Simulation summary

the reaction MoO(NH)Cl3* → MoOCl3* + NH* on Mo/N-terminated β-Mo2N(001) | harmonic transition-state theory on RPBE//rev-vdW-DF2 | log10 of the forward rate constant in s⁻¹ at 200 °C: 2.3 | log10 of the forward rate constant in s⁻¹ at 300 °C: 4.2 | log10 of the forward rate constant in s⁻¹ at 400 °C: 5.6 | log10 of the reverse reaction rate per site in s⁻¹ at unit coverages and 300 °C: 0.7
interstitial O near the interface of amorphous HfO2 on amorphous InGaZn4O7, 1.9 Å into the amorphous HfO2 from interface 1, bonded to 2 Hf + 1 O at charge +2, bonded to 4 Hf at charge -2 | r2SCAN (remark: one site in one model; a metastable level in HSE06; the glass itself may hold the carrier; the same calculation in HSE06 missed its lab check) | thermodynamic charge-state transition energy (0/-1) measured from the valence band top of amorphous InGaZn₄O₇: 1.05 eV | thermodynamic charge-state transition energy (-1/-2) measured from the valence band top of amorphous InGaZn₄O₇: 0.65 eV
the gas-phase dissociative ionization e⁻ + Ni(OAc)2 → Ni(OAc)⁺ + OAc + 2 e⁻ | B2GP-PLYP-D3(BJ)//ωB97X-D3(BJ) (remark: not checked against measurements; a ground state's spin is unsure) | Eth (thermochemical, 0 K): 12.14 eV
gaseous Al(MeCp)Me, name: methyl(methylcyclopentadienyl)aluminium | ωB97M-V//ωB97X-D3(BJ) | Al 3s component of the MO hosting the attached electron after anion rearrangement: 44 % | Al 3p component of the MO hosting the attached electron after anion rearrangement: 29 % | C 2p component of the MO hosting the attached electron after anion rearrangement: 16 % | weight of the added electron's orbital outside the occupied free-atom shells after rearrangement of the anion: 5 % | excess-electron orbital RMS radius, rearranged anion: 2.1 Å
O-vacancy defect near the interface between SiO₂ and Si(001), 3.9 Å into the amorphous SiO2 from interface 2, at a site bonded to 2 Si | HSE06 (remark: one site in one model; shallow levels aren't counted) | most stable charge state over the full Si bandgap: 0.00 e
gas-phase dissociative ionization e⁻ + RhMe(CO)4 → RhMe(CO)3⁺ + CO + 2 e⁻ | B2GP-PLYP-D3(BJ)//ωB97X-D3(BJ) (remark: not checked against measurements) | Eth (thermochemical, 0 K): 9.23 eV
single Co adatom on monolayer h-BN | r2SCAN+rVV10 (remark: this method missed its lab check on metal adatoms) | adsorption energy referenced to the isolated gas-phase atom (negative if bound): -0.750 eV
amorphous gallium-zinc oxide (5:1 Ga:Zn), Ga atom (neighbours O at 1.82, 1.87, 1.92 and 1.98 Å; nearest metal Ga at 2.84 Å; 1.67 Å from the defect) at an O vacancy (charge +1; the missing O was bonded to 3 Ga; nearest metals Ga at 1.7 Å, Ga at 1.7 Å, Ga at 1.9 Å, Ga at 3.2 Å and Zn at 3.3 Å) | HSE06 on r2SCAN geometries (remark: not checked against measurements; a learned potential made the glass; this method's Ga and In couplings were 30 to 70% too small in two measured radicals; the isotropic part lacks core polarization; this form is never the stable one in HSE06) | isotropic ⁶⁹Ga hyperfine interaction A_iso: 590 MHz | ⁶⁹Ga hyperfine tensor principal component with the smallest absolute value: 562 MHz | principal value of A(⁶⁹Ga) with the second-largest magnitude: 564 MHz | principal value of A(⁶⁹Ga) with the largest magnitude: 644 MHz
clean Si0.5Ge0.5(001)-2×1, strained to the lattice of Si (−2.0%), reaction PH3(g) → PH2* + H* (dissociative adsorption) at the two atoms of one dimer (bare Ge and bare Ge), 2.36 nm² cell | RPBE//r2SCAN+rVV10 (remark: not checked against measurements; one random arrangement of the alloy) | energy change on going from the separated reactants to the product: -0.80 eV
a regular Si-N bond near the interface of nitrided SiO2 on 4H-SiC(11-20), 0.8 Å into the 4H-SiC from interface 1, total charge 0, reaction: among the atoms of Si-N + HF, a step that breaks F-H and forms Si-F and N-H | r2SCAN (remark: one path at one site in one model; not checked against measurements) | energy of the initial state with respect to the neutral site plus free HF: -0.06 eV | final-state energy on the reaction path, measured from the unreacted neutral site and isolated HF: 0.39 eV
gas-phase electron-impact dissociative ionization GeH(NH₂) + e⁻ → H⁺ + Ge(NH₂) + 2e⁻ | ωB97M-V//ωB97X-D3(BJ) (remark: not checked against measurements) | Eth (thermochemical, 0 K): 16.37 eV
elementary step C₂H₄* + O* → CH₂CH* + OH* on Mo(321) | r2SCAN+rVV10//rev-vdW-DF2 (remark: the same calculation in rev-vdW-DF2 missed its lab check) | activation barrier with respect to the separately adsorbed reactants: 1.33 eV
orthorhombic Rh₂Si (111) surface (Pnma), outer planes as cut: Rh/Rh/Si/Si at depths of 0.0/0.2/0.3/0.5 Å, axes: 5.5 × 3.9 × 7.4 Å | optB88-vdW//rev-vdW-DF2 (remark: not checked against measurements) | E_surf (at mid-range chemical potentials): 2.38 J/m2
a-InGaZnO (In:Ga:Zn = 1:3:6), Zn atom (bonded to 4 O; 2.58 Å from the defect) at interstitial H (charge +1; as a hydroxyl; nearest metals Ga at 2.4 Å, Zn at 2.6 Å, Zn at 2.7 Å, Zn at 2.8 Å and Ga at 3.2 Å) | r2SCAN (remark: not checked against measurements; a learned potential made the glass; without the cell's charged background, about 0.2 eV higher per unit of positive charge; with the core hole its sign may differ) | initial-state zinc 1s core-electron binding energy minus its mean value in the film without defects: -0.03 eV | change in the atom's initial-state Zn 1s binding energy on introducing the defect: 0.11 eV
bare Ge(100), with buckled dimers (p(2×2)), band of the Hf-Cl stretch of Cl bonded to Hf (2 modes per cell) at the reacting site after the step HfCl4 → HfCl3* + Cl*, 1.3 nm² cell | rev-vdW-DF2 (remark: the product may have lower forms) | harmonic freq. (intensity-weighted avg.): 366 cm⁻¹
rutile-type TiO₂ with 1 Sn substituted for Ti per 8 formula units, (110) film clamped to the lattice of IrO2, space group P1, the ideal rutile cell's axes a ≤ b | r2SCAN+rVV10 (remark: this method missed its lab check; the cell is polar, so this may be a frozen ferroelectric's response; r2SCAN+rVV10 missed a lab check of how strain shifts anatase's soft mode; undoped rutile TiO2 comes out much too soft) | a-axis soft-mode frequency: 25 cm⁻¹ | soft phonon frequency for polarization along b: 25 cm⁻¹ | polar soft-mode frequency ωSM along c: 92 cm⁻¹ | fractional soft-mode contribution to ε_ion along a: 0.75 | fraction of the b-axis ionic permittivity due to the soft mode: 0.75 | soft-mode fraction of the ionic dielectric constant along c: 0.21
gaseous CoOI2⁺, rearranged, cation of: diiodooxocobalt | ωB97M-V//ωB97X-D3(BJ) | GS spin multiplicity: 5
aqueous conversion of [Sn(HO2)(OH)4(H2O)]⁻ (octahedral, singlet, ligand bound by 1 O, protonated at O) to [Sn(H2O2)(OH)5]⁻ (octahedral, singlet, ligand bound by 1 OH, protonated at O and coordinated O), balanced by liquid water; ligand, in any protonation state: peroxide | LC-ωPBE-D3(BJ)/SMD//B3LYP-D4 with no outer waters (remark: not checked against measurements) | standard free energy change ΔG° at 25 °C: 6.6 kJ mol⁻¹
β-Si₃N₄(0001) (NH₂: 6.0 nm⁻², NH: 6.0 nm⁻²), etch step (*N)2(*NH)Si(SH) + H2O(g) → (*N)2Si(OH)(SH)···*NH2 (H2O adding across the Si-N back bond (to *NH)), 1.50 nm² cell | transition-state theory on r2SCAN+rVV10 (remark: this method missed its lab check on barriers) | log10(r/s⁻¹) for barrier crossing per vacant site from the gas at 1 Torr and 25 °C: -20.9 | log10(r/s⁻¹) for barrier crossing per vacant site from the gas at 1 Torr and 250 °C: -11.2 | log10(r/s⁻¹) for barrier crossing per vacant site from the gas at 1 Torr and 600 °C: -6.0 | log₁₀[k(25 °C)/s⁻¹] for reaction from the adsorbed complex: -17.2 | log₁₀[k(250 °C)/s⁻¹] for reaction from the adsorbed complex: -4.8 | log₁₀[k(600 °C)/s⁻¹] for reaction from the adsorbed complex: 1.8
4H-SiC (P63mc), Mn on Si's site, 4H polytype, quasi-cubic (k) Si site, charge -2, 5 unpaired electrons | HSE06 | nearest-neighbor Mn–C distance (4 C atoms): 2.06 Å | force constant k of the Mn–C stretch (4 nearest C atoms): 8.4 eV/Å²
H₂O₂ on NH-terminated TiN(111), with 1 ML NH in the next-layer N sites, coverage 1.08 per nm², intact | r2SCAN+rVV10 (remark: an idealized termination; at best metastable, as a reacted form is lower in r2SCAN+rVV10) | shortest H···N hydrogen-bond distance (adsorbate O-H donor): 2.04 Å | largest change in oxygen-hydrogen bond length on adsorption: 0.019 Å | largest-magnitude change in O-O bond length on adsorption (signed): 0.002 Å
amorphous In-Ga-Zn oxide (In:Ga:Zn = 1:3:2), O atom (bonded to 2 Ga and 1 Zn at 1.83 to 2.00 Å), defect-free, quenched sample 2 | r2SCAN (remark: such values missed their lab check; a learned potential made the glass) | ¹⁷O quadrupolar coupling constant C_Q: 5.35 MHz | η (EFG): 0.42
monoclinic HfO₂, hafnium-site cobalt (Co_{Hf}), charge +1, spin 1, about C1 symmetry, nucleus: Hf with 7 O at 2.03 to 2.37 Å, 4.1 Å from the atom with the most spin | DD-PBE0 on HSE06 geometries (remark: a lower, rearranged state exists; the ground state is unsure) | spin-up minus spin-down electron count in the atom's Voronoi cell: -0.008 electrons
vacancy-compensated Ba-doped Hf₀.₅Zr₀.₅O₂ in the antipolar Pbca structure, 6.25% Ba on cation sites, 3.12% V_O on O sites, stress-free, one quasi-random Hf15Zr15Ba2O62 cell | LDA (remark: not checked against measurements) | relative energy with respect to the ferroelectric Pca2_1 phase: -23.8 meV per formula unit